Computed values

Within r2SCAN+U, Co3O8V2 (No. 36) is found to have a n(Co 3d) per atom summed over filled states of 7.1, a DOS-weighted average of E − E_VBM over occupied Co 3d states of -2.72 eV, a n(V 3d) per atom summed over filled states of 2.9, a DOS-weighted average of E − E_VBM over occupied V 3d states of -4.00 eV, a n(O 2p) per atom summed over filled states of 4.9 and a DOS-weighted average of E − E_VBM over occupied O 2p states of -3.39 eV. Within r²SCAN, ordered Ta0.5Nb1.5Ru (No. 65) is found to have an interband contribution to ε2 at 0.5 eV of 93, an interband contribution to ε2 at 0.75 eV of 61, an interband contribution to ε2 at 1 eV of 56, an interband contribution to ε2 at 1.25 eV of 54, an interband contribution to ε2 at 1.5 eV of 49 and an interband contribution to ε2 at 2 eV of 41. Within r2SCAN shifted to the HSE06 gap, Sn3SbF9 (Pbcm) is found to have a refractive index extrapolated to infinite wavelength of 1.78, a high-frequency dielectric constant of 3.16, an index of refraction at 589 nm of 1.82, a birefringence in the long-wavelength limit of 0.079, a birefringence Δn at 589 nm of 0.095 and an Abbe number Vd of 23. Within r²SCAN, ordered Hf0.5Zr0.5Pt (No. 38) is found to have a plasma frequency of 3.85 eV, an rms Fermi velocity ⟨v_F²⟩^(1/2) of 5.35 ×10⁵ m/s, a ρλ of 18.5 ×10⁻¹⁶ Ω m², a min. plasma freq. of 3.29 eV, a ħω_p (max) of 4.62 eV and an electrical resistivity times electron mean free path (ρ·λ) for transport along the best axis of 13.4 ×10⁻¹⁶ Ω m². Ca4Cs3F12 (No. 229) was studied in r²SCAN, where its ⟨q_Bader⟩(Cs) equals 0.91 e, its ⟨q_Bader⟩(Ca) equals 1.68 e and its ⟨q_Bader⟩(F) equals -0.79 e. Ga5HfO14Y3 (No. 150) was studied in r²SCAN, where its energy spacing of the two uppermost valence bands equals 0.00 eV. Within r2SCAN+SOC, Cl2IrP (No. 156) is found to have an energy separation of the spin-split valence bands of 420 meV and a magnitude of the conduction-band spin splitting of 110 meV. BaGa2Mg (No. 11) was studied in r²SCAN, where its 400–700 nm absorption cross section per volume of a sphere in water in the small-particle limit equals 13 μm²/μm³ and its 700–1350 nm absorption cross section per volume of a sphere in water in the small-particle limit equals 4.5 μm²/μm³. LaNiP2Rh (No. 129) was studied in r²SCAN, where its stiffness coefficient c11 equals 229 GPa, its stiffness coefficient c12 equals 97.4 GPa, its stiffness coefficient c13 equals 108 GPa, its stiffness coefficient c33 equals 229 GPa, its stiffness coefficient c44 equals 82.8 GPa and its stiffness coefficient c66 equals 50.3 GPa. Within r²SCAN, In3Mg7 (No. 12) is found to have an interband contribution to ε2 at 3 eV of 5.6 and an interband contribution to ε2 at 5 eV of 1.0. Within r²SCAN, AlIn2Pt3Zr3 (No. 38) is found to have a stiffness coefficient c44 of 78.4 GPa, a stiffness coefficient c55 of 85.5 GPa and a stiffness coefficient c66 of 81.5 GPa. Within r2SCAN+U, Fe3Li2O8Sb (No. 186) is found to have an energy above the convex hull of 16 meV per atom, a mass per unit volume of 4.87 g cm⁻³ and a DFT+SOC formation energy of -1.849 eV atom⁻¹.